DFT results

the gas-phase reaction PH2F → PH2 + F by ωB97M-V//PBE0-D3(BJ) -> DH_298 (bond dissociation enthalpy) 467.7 kJ/mol, reaction free energy at 298 K and 1 bar 430 kJ/mol, reaction free energy at 500 K and 1 bar 403 kJ/mol, reaction free energy at 700 K and 1 bar 376 kJ/mol